Crystal & Symmetry & Functional & Remark & Result \\
\hline
TiTaMnIr & F-43m & PBEsol+DMFT & - & largest paramagnetic-state d-shell local moment at long times 0.737 μ_B; maximum equal-time d-shell moment 1.981 μ_B; quasiparticle mass enhancement 1.464 \\
Bi4Se4I3Cl & Cm, No. 8 & r2SCAN+D3(BJ) & - & volumetric mass density 6.394 g/cm³; average distance from each atom to its closest neighbor 2.950 Å; lattice parameter a 27.85 Å; b-axis length 4.189 Å; cell parameter along the c axis 7.229 Å; angle between the a and c axes of the conventional cell 105.0 ° \\
CGe4Si & P3m1, No. 156 & LDA & - & electronic density of states near the Fermi level (within about 0.2 eV) 0.089 states/eV per atom \\
CaLuS2 & R-3m, No. 166 & rev-vdW-DF2 & - & electronic density of states near the Fermi level (within about 0.2 eV) 0.313 states/eV per atom; average Fermi velocity 7.075 10⁵ m/s \\
RuNiCuAl3 & Amm2, No. 38 & PBEsol & - & atomic volume 13 A^3/atom \\
RbK5P2 & P3m1, No. 156 & PET-OMat-S+D3(BJ) (machine-learned potential) & - & compression modulus 15 GPa \\
Fr2Na3Cl5 & C2/m, No. 12 & HSE06 & without LO-TO splitting & highest phonon wavenumber at q = 0 (without LO–TO splitting) 188 cm^-1 \\
In4Sb3As & Pm-3m, No. 221 & PBEsol & - & volumetric mass density 7.093 g/cm³; average distance from each atom to its closest neighbor 2.975 Å; lattice parameter a 5.949 Å; average nearest-neighbor distance around As (CN = 6) 2.975 Å; average nearest-neighbor distance around Sb (CN = 6) 2.975 Å \\